Calculated properties

When VNbCdO$_{6}$ (Amm2) is calculated with HSE06, the volume is 18.7 Å³ per atom.

When HfMg$_{2}$GeO$_{6}$ (R3) is calculated with SevenNet-0 (machine-learned potential), the volume is 10.9 Å³ per atom.

We ran r2SCAN on ZrSrPI (R3m) and found that its volume is 27.6 Å³ per atom.

We ran r²SCAN+D3(BJ) on TiHf$_{3}$Se$_{8}$ (R-3m) and found that its volume is 24.9 Å³ per atom.

When Pb₄SSeTe₂ (Cm) is calculated with PET-OMAD-S (machine-learned potential), the volume is 30.1 Å³ per atom.

We ran MACE-MPA-0 (machine-learned potential) on Ta4Pt4SiGe3 (Cm) and found that its volume is 16.5 Å³ per atom.

We ran PBEsol on Cu$_{3}$Mg$_{2}$P (P6$_{3}$/mmc) and found that its volume is 13.7 Å³ per atom.

When Al$_{2}$Ni$_{3}$ (Fdd2) is calculated with EAM (force field), the volume is 11.4 Å³ per atom.

When Hf3AlC (Cmcm) is calculated with PET-OMat-S (machine-learned potential), the volume is 17.4 Å³ per atom.

When Mo$_{4}$Se$_{3}$Te$_{5}$ (Cm) is calculated with LDA, the volume is 22.4 Å³ per atom.

When NiCoSi (Pnma) is calculated with PBEsol, the volume is 10.4 Å³ per atom.

We ran PBEsol on Sr$_{2}$CsO$_{6}$I (R3) and found that its volume is 17.8 Å³ per atom.